We ran r2SCAN on tetragonal TiRuRh$_2$ [P4/mmm, tetragonal] and found that its perceptual lightness L* is 85, its redness (a*) is -1, its yellowness (b*) is -2 and its chroma C* is 2.
We ran r2SCAN on monoclinic SrAu$_2$Sn$_2$ [P2$_1$/m, monoclinic] and found that its perceptual lightness L* is 76, its redness (a*) is 7, its yellowness (b*) is 2 and its chroma C* is 7.
When Sr2Pd5Cu5 [Pmmm] is calculated with r2SCAN, the perceptual lightness L* is 77, the redness (a*) is 2, the yellowness (b*) is 3 and the chroma C* is 4.
When trigonal AgTi$_3$S$_6$ [P$\bar{3}$1c, trigonal] is calculated with r2SCAN, the perceptual lightness L* is 64, the redness (a*) is -5, the yellowness (b*) is 9 and the chroma C* is 11.
When tetragonal FeNiAl$_2$ [P4/mmm, tetragonal] is calculated with r2SCAN, the perceptual lightness L* is 77, the redness (a*) is -1, the yellowness (b*) is 13 and the chroma C* is 13.
We ran r2SCAN on monoclinic Sc$_2$Ru$_3$Si$_4$ [C2/c, monoclinic] and found that its perceptual lightness L* is 76, its redness (a*) is -1, its yellowness (b*) is 2 and its chroma C* is 2.
When hexagonal SrGaSi [P$\bar{6}$m2, hexagonal] is calculated with r2SCAN, the perceptual lightness L* is 67, the redness (a*) is -5, the yellowness (b*) is -10 and the chroma C* is 12.
When monoclinic AuZn$_2$Sn [Cm, monoclinic] is calculated with r2SCAN, the perceptual lightness L* is 88, the redness (a*) is 0.00, the yellowness (b*) is 2 and the chroma C* is 2.
We ran r2SCAN on orthorhombic SrAuIn$_4$ [Cmcm, orthorhombic] and found that its perceptual lightness L* is 86, its redness (a*) is 2, its yellowness (b*) is 1 and its chroma C* is 2.
We ran r2SCAN on tetragonal Sc$_4$ZrPt$_5$ [P4/mmm, tetragonal] and found that its perceptual lightness L* is 80, its redness (a*) is -7, its yellowness (b*) is 43 and its chroma C* is 44.
When tetragonal BaCu$_8$As$_4$ [I4/m, tetragonal] is calculated with r2SCAN, the perceptual lightness L* is 72, the redness (a*) is -2, the yellowness (b*) is -1 and the chroma C* is 2.
We ran r2SCAN on PdAu2Zn7 [P3m1] and found that its perceptual lightness L* is 89, its redness (a*) is 5, its yellowness (b*) is 6 and its chroma C* is 8.
When Nb2FeIn [P4/mmm] is calculated with r2SCAN, the perceptual lightness L* is 79, the redness (a*) is 2, the yellowness (b*) is 1 and the chroma C* is 2.
When TaNiIr2 [P4/mmm] is calculated with r2SCAN, the perceptual lightness L* is 82, the redness (a*) is 1, the yellowness (b*) is -3 and the chroma C* is 3.
We ran r2SCAN on As [Pm-3m] and found that its perceptual lightness L* is 97, its redness (a*) is 0.00, its yellowness (b*) is 0.00 and its chroma C* is 0.00.
When PdPt6Al [P4/mmm] is calculated with r2SCAN, the perceptual lightness L* is 86, the redness (a*) is -2, the yellowness (b*) is 4 and the chroma C* is 5.
We ran r2SCAN on EuPaP2 [R-3m] and found that its perceptual lightness L* is 69, its redness (a*) is -1, its yellowness (b*) is -1 and its chroma C* is 2.
We ran r2SCAN on Ta3Ni2Pt3 [Immm] and found that its perceptual lightness L* is 81, its redness (a*) is -2, its yellowness (b*) is 4 and its chroma C* is 5.
When orthorhombic Ca$_2$Zn$_3$Ga$_5$ [Ibam, orthorhombic] is calculated with r2SCAN, the perceptual lightness L* is 81, the redness (a*) is 1, the yellowness (b*) is 2 and the chroma C* is 2.
When monoclinic Ca$_8$Au$_2$Al [C2/m, monoclinic] is calculated with r2SCAN, the perceptual lightness L* is 84, the redness (a*) is -2, the yellowness (b*) is 4 and the chroma C* is 4.
When ScNi2Cu4 [I4/mmm] is calculated with r2SCAN, the perceptual lightness L* is 80, the redness (a*) is 3, the yellowness (b*) is 4 and the chroma C* is 5.
We ran r2SCAN on monoclinic Sc$_4$GaAsTe$_2$ [P2/m, monoclinic] and found that its perceptual lightness L* is 66, its redness (a*) is 2, its yellowness (b*) is -4 and its chroma C* is 4.
When Y3Pt4Zn2 [C2/m] is calculated with r2SCAN, the perceptual lightness L* is 76, the redness (a*) is 3, the yellowness (b*) is 2 and the chroma C* is 4.
We ran r2SCAN on hexagonal Hf$_6$AuSn$_2$ [P$\bar{6}$2m, hexagonal] and found that its perceptual lightness L* is 78, its redness (a*) is -1, its yellowness (b*) is 6 and its chroma C* is 6.